L12 Ag₃Mg [Pm3̄m, #221] was studied in PET-OMAD-S (machine-learned potential), where its formation enthalpy equals -0.16 eV atom⁻¹. Within AM05, Sb1 V1 Zr1 [I4/mmm, #139] (remark: doubtful: it includes the strain energy of another functional's geometry) is found to have a formation enthalpy of -0.49 eV atom⁻¹.